DFT results

When monoclinic Au1 Ga2 Pd1 in C2/m, #12 is calculated with r2SCAN, the computed band gap with SOC is 0.00 eV.

We ran r2SCAN+rVV10 shifted to the HSE06 gap on KLiHg2Br6 in R-3 and found that its ordinary refractive index at 589 nm is 2.10 and its index of refraction along c at a wavelength of 589 nm is 1.75.